DFT results

PBEsol on r2SCAN+rVV10 geometries run on a free-standing (001) film of 6 cation layers cut from tetragonal (P42/nmc) ZrO2, indexed on a 3.6 × 3.6 × 5.2 Å cell, with 1 NH3 taken up on each face per 26 Å² cell (remark: not checked against measurements; the film left that phase as it relaxed, and what it became depends on the search) finished: surface excess energy per unit area relative to the parent crystal and gaseous NH3 at 0 K, averaged over both sides = 0.505 J m⁻², excess energy over the bulk monoclinic (P21/c) polymorph and free NH3 molecules at 0 K = 214.4 meV per cation